{"compound": "Ca3Zn (100)", "space_group": "Pnma", "system": "film 11.8 angstroms in thickness", "method": "DFT-HSE06", "theoretical VBM–CBM gap [eV]": 0.00}
{"compound": "Y3AlSe2", "space_group": "Immm", "system": "(001) surface, 6.3 Å film", "method": "BLYP", "theoretical VBM–CBM gap [eV]": 0.00}
{"compound": "TaNi2Te2", "space_group": "Pnma", "system": "sheet, 1 layer", "method": "DFT (LDA)", "theoretical VBM–CBM gap [eV]": 0.00}
{"compound": "Mo2Ni (101)", "space_group": "I4/mcm", "system": "film 9.2 angstroms in thickness", "method": "DFT-PBEsol", "theoretical VBM–CBM gap [eV]": 0.00}
{"compound": "AgCd2AlS4", "space_group": "Ama2", "method": "DFT-HSE06", "theoretical VBM–CBM gap [eV]": 1.96}
{"compound": "CsAlTe2", "space_group": "I4/mcm", "method": "DFT-HSE06", "theoretical VBM–CBM gap [eV]": 2.77}
{"compound": "TiMo3Ga2C2 (11-20)", "space_group": "P3m1", "system": "film 7.6 angstroms in thickness", "method": "DFT-HSE06", "theoretical VBM–CBM gap [eV]": 0.00}
{"compound": "Mg4RhNi", "space_group": "I422", "system": "(100) surface, 6.2 Å film", "method": "DFT-HSE06", "theoretical VBM–CBM gap [eV]": 0.00}
{"compound": "TaMnRh6", "space_group": "P4/mmm", "method": "DFT-r2SCAN", "theoretical VBM–CBM gap [eV]": 0.00}
{"compound": "In3Ga2P4Sb", "space_group": "R3m", "method": "DFT-HSE06", "theoretical VBM–CBM gap [eV]": 0.00}
{"compound": "LaCoBN (100)", "space_group": "P4/nmm", "system": "film 12.9 angstroms in thickness", "method": "TASK", "theoretical VBM–CBM gap [eV]": 0.00}
{"compound": "Ag5Pd3Al", "space_group": "Imm2", "method": "PBEsol+DMFT", "theoretical VBM–CBM gap [eV]": 0.00}
{"compound": "Zr6Ga2Al (10-10)", "space_group": "P-62m", "system": "film 6.5 angstroms in thickness", "method": "DFT-HSE06", "theoretical VBM–CBM gap [eV]": 0.00}
{"compound": "RuRh2Ga3", "space_group": "P4/mmm", "system": "(110) surface, 8.5 Å film", "method": "DFT-r2SCAN", "theoretical VBM–CBM gap [eV]": 0.00}
{"compound": "NbNi2 (10-10)", "space_group": "P6_3/mmc", "system": "film 4.1 angstroms in thickness", "method": "DFT-HSE06", "theoretical VBM–CBM gap [eV]": 0.00}
{"compound": "AuIn8 (100)", "space_group": "I4/mmm", "system": "film 19.6 angstroms in thickness", "method": "r2SCAN+SOC", "theoretical VBM–CBM gap [eV]": 0.00}
{"compound": "Y2CuO4 (110)", "space_group": "Cmce", "system": "film 9.8 angstroms in thickness", "method": "PBEsol+DMFT", "theoretical VBM–CBM gap [eV]": 0.00}
{"compound": "Mg2CdSe3", "space_group": "Cc", "method": "DFT (LDA)", "theoretical VBM–CBM gap [eV]": 1.63}
{"compound": "AuSn4Sb", "space_group": "C2/c", "system": "(110) surface, 11.4 Å film", "method": "WC", "theoretical VBM–CBM gap [eV]": 0.00}
{"compound": "BaMgGa4", "space_group": "P6/mmm", "method": "HSE12s", "theoretical VBM–CBM gap [eV]": 0.00}
{"compound": "KCuTe", "space_group": "P-6m2", "system": "(11-20) surface, 19.7 Å film", "method": "HISS", "theoretical VBM–CBM gap [eV]": 2.12}
{"compound": "Mn4AlC2As (11-20)", "space_group": "P-6m2", "system": "film 4.4 angstroms in thickness", "method": "DFT-HSE06", "theoretical VBM–CBM gap [eV]": 0.00}
{"compound": "Hf4ZrSe10", "space_group": "C2/m", "system": "two-dimensional (2D) nanosheet, layer number N = 1", "method": "HISS", "theoretical VBM–CBM gap [eV]": 1.58}
{"compound": "LiSbS", "space_group": "P21/m", "system": "(010) surface, 15.2 Å film", "method": "DFT-HSE06", "theoretical VBM–CBM gap [eV]": 0.00}
{"compound": "Co2Pt2Ni5", "space_group": "C2/m", "system": "(001) surface, 10.8 Å film", "method": "DFT-PBEsol", "theoretical VBM–CBM gap [eV]": 0.00}
{"compound": "Ba2OsH6 (111)", "space_group": "Fm-3m", "system": "film 18.4 angstroms in thickness", "method": "vdW-DF2", "remark": "doubtful: the pseudopotential, basis or grid may have caused an error", "theoretical VBM–CBM gap [eV]": 1.83}
{"compound": "Ba2HgP2", "space_group": "Cmc2_1", "method": "M06-SX", "theoretical VBM–CBM gap [eV]": 1.00}
{"compound": "MgTe", "space_group": "P4_2/mnm", "method": "TASK", "theoretical VBM–CBM gap [eV]": 4.68, "experiment": "MgTe (phase not stated): band gap 3.49 eV"}
{"compound": "Mg2InBi (100)", "space_group": "Pmmn", "system": "film 8.0 angstroms in thickness", "method": "vdW-DF3-opt1", "theoretical VBM–CBM gap [eV]": 0.00}
{"compound": "CoPt3", "space_group": "Pm-3m", "system": "(111) surface, 6.6 Å film", "method": "DFT-PBEsol", "theoretical VBM–CBM gap [eV]": 0.00}
{"compound": "RhCu5", "system": "(010) film, about 7 Å thick", "method": "DFT-HSE06", "theoretical VBM–CBM gap [eV]": 0.00}
{"compound": "Cd2Zn3SeSTe3", "space_group": "Cm", "method": "vdW-DF", "theoretical VBM–CBM gap [eV]": 0.36}